{"formula": "Sr₁₄Nb₆O₂₉", "sg": "P1", "xc": "HSE06 hybrid DFT", "calculated direct gap E_g^dir [eV]": 4.93}
{"formula": "CuAu-ordered CuGaS₂", "xc": "strained cells' levels (r2SCAN, without spin-orbit coupling)", "electron deformation potential [eV]": 6.5}
{"formula": "Mg₁₆InAl₁₂", "sg": "I4̄3m", "xc": "DFT (PBEsol)", "bulk resistivity at room temperature [micro-ohm cm]": 16.8}
{"formula": "ScFeGe", "sg": "P-62m", "case": "(30-31) surface", "xc": "r2SCAN meta-GGA", "specific surface energy [J m-2]": 1.73}
{"formula": "AlB2-type ScB₂", "case": "(101̄2) slab", "xc": "r2SCAN meta-GGA", "work function Φ [eV]": 3.87, "measured": "ScB2 (P6/mmm): work function = 2.9 eV (Richardson constant 4.6 A/cm2K2)"}
{"formula": "CdCoP₂O₇", "sg": "C2", "xc": "HSE06 hybrid DFT", "remark": "without scattering by spins", "lattice thermal conductivity along the a axis at 300 K from the Boltzmann transport equation with HSE06 [W/m·K]": 1.86, "κ_lat along the b axis at 300 K from the phonon Boltzmann equation in HSE06 [W/m·K]": 1.72, "BTE-predicted c-direction phonon thermal conductivity κ_ph at 300 K in HSE06 [W/m·K]": 1.68, "κ_L,avg (300 K, isotopically pure, BTE, HSE06) [W/m·K]": 1.78, "largest principal value of the lattice thermal conductivity tensor at 300 K (HSE06, phonon BTE) [W/m·K]": 1.93}
{"formula": "PbTe₃", "sg": "P2₁/m", "case": "(011) slab", "xc": "r2SCAN+rVV10", "specific surface energy [J m-2]": 0.28}
{"formula": "MgSb₂Te₄", "sg": "R3̄m", "xc": "r2SCAN meta-GGA", "electron-phonon coupling strength calculated with r2SCAN at a hole concentration of 0.1 per atom": 0.38, "Allen–Dynes log-average phonon frequency (0.1 holes/atom, r2SCAN) [meV]": 8.7, "superconducting T_c from an anisotropic r2SCAN calculation at a hole concentration of 0.1 per atom [K]": 0.3, "r2SCAN superconducting transition temperature at a doping of 0.1 holes per atom [K]": 0.2}
{"formula": "Sr₃Hf₂O₇", "sg": "Cmcm", "xc": "r2SCAN meta-GGA", "ρ_calc [g/cm^3]": 6.95, "energy above the convex hull of competing phases [meV/atom]": 9, "cohesive energy E_c [eV per atom]": 6.70}
{"formula": "ScAu", "sg": "Pm-3m", "case": "(221) surface", "xc": "r2SCAN meta-GGA", "work function Φ [eV]": 3.40}
{"formula": "garnet-type Mn₃Cr₂Ge₃O₁₂", "xc": "r2SCAN+U", "maximum local magnetic moment [μB]": 4.41, "saturation magnetisation μ_0M_s [T]": 1.12, "energy advantage of parallel spin alignment over the best alternative arrangement [meV per magnetic atom]": 1, "measured": "saturation moment per atom = 0.51 μB (garnet, extrapolated to 0 K; not saturated at 60 kOe)"}
{"formula": "Mg2SiSe4", "sg": "Pnma", "xc": "r2SCAN+rVV10", "BTE-calculated LTC along the a axis at 300 K using r2SCAN [W/m·K]": 2.32, "r2SCAN lattice thermal conductivity κ_L in the b direction at 300 K from the phonon Boltzmann equation [W/m·K]": 3.10, "κ_L,c(300 K) from DFT (r2SCAN) + phonon BTE [W/m·K]": 4.57, "phonon mean free path at which the normalized cumulative κ_L reaches 0.5 (BTE with r2SCAN, T = 300 K) [nm]": 35.9, "direction-averaged phonon thermal conductivity of the isotopically pure crystal at 300 K from the Boltzmann transport equation with r2SCAN [W/m·K]": 3.43, "four-phonon contribution to the total scattering rate of heat-carrying phonons at 300 K (BTE, r2SCAN) [%]": 6.0}